First-principles data

Q: What does r²SCAN+rVV10 with HSE06 band edges give for P4/mmm TiAl(101) on P63mc AlN(11-20) (remark: this method failed a lab check: a barrier's change between two metals on one substrate)?
A: The n-type SBH is 2.65 eV and the p-type SBH is 2.99 eV.

Task: estimate the r²SCAN+rVV10 with HSE06 band edges result for TaS₂ (0001) on hexagonal GaN (0001)B, fit 3 (remark: this method failed a lab check: a barrier's change between two metals on one substrate).
Answer: n-type SBH 2.77 eV and p-type SBH 0.428 eV

Task: estimate the r²SCAN+rVV10 with HSE06 band edges result for Ru (0001) on top of bixbyite-structured In₂O₃ (110).
Answer: n-type SBH -0.221 eV

Q: What does r²SCAN+rVV10 with HSE06 band edges give for RuAl (110) on BeO (112̄0) (remark: this method failed a lab check: a barrier's change between two metals on one substrate)?
A: The n-type SBH is 5.08 eV and the p-type SBH is 4.51 eV.

Task: estimate the r²SCAN+rVV10 with HSE06 band edges result for Os (0001) on TiO₂ (101) [P4₂/mnm] (remark: this method failed a lab check: a barrier's change between two metals on one substrate).
Answer: n-type SBH 1.00 eV and p-type SBH 2.37 eV

Task: estimate the r²SCAN+rVV10 with HSE06 band edges result for Fm-3m Au(100) on P4/nmm LaOCl(001), fit 2 (remark: this method failed a lab check: a barrier's change between two metals on one substrate).
Answer: n-type SBH 2.18 eV and p-type SBH 3.42 eV

Q: What does r²SCAN+rVV10 with HSE06 band edges give for Co₂MnSi (110) on NdOCl (001) (remark: this method failed a lab check: a barrier's change between two metals on one substrate; 4f levels left out)?
A: The n-type SBH is 2.14 eV and the p-type SBH is 3.80 eV.

Task: estimate the r²SCAN+rVV10 with HSE06 band edges result for P21/m Ta2Se3(10-1) on Fm-3m Rb2Te(110) (remark: this method failed a lab check: a barrier's change between two metals on one substrate).
Answer: n-type SBH 1.53 eV and p-type SBH 0.988 eV

Task: estimate the r²SCAN with HSE06 band edges result for Zr5Si3 on CdS(10-10) (remark: this method failed a lab check: a barrier's change between two contacts on one III–V crystal; this method failed a lab check: a barrier's change between two nitrides or other such compounds on Si or Ge).
Answer: n-type SBH 0.194 eV and p-type SBH 1.97 eV

Task: estimate the r²SCAN+rVV10 with HSE06 band edges result for Pt (100) on BeTe (100), fit 2 (remark: this method failed a lab check: a barrier's change between two metals on one substrate).
Answer: n-type SBH 2.23 eV and p-type SBH 0.153 eV

Task: estimate the r²SCAN+rVV10 with HSE06 band edges result for ZrB₂ (0001) on Li₃Sb (111), fit 3 (remark: this method failed a lab check: a barrier's change between two metals on one substrate).
Answer: n-type SBH 1.15 eV and p-type SBH -0.118 eV

Q: What does r²SCAN with HSE06 band edges give for Al on CdTe(110) (remark: this method failed a lab check: a barrier's change between two contacts on one III–V crystal; this method failed a lab check: a barrier's change between two nitrides or other such compounds on Si or Ge)?
A: The n-type SBH is 0.201 eV and the p-type SBH is 1.04 eV.
When Al on CdTe is measured, the Schottky barrier for electrons is 0.76 eV (300 K, n-type, highest reported value) and the Schottky barrier for holes is 0.68 eV (interface Fermi level relative to valence band maximum).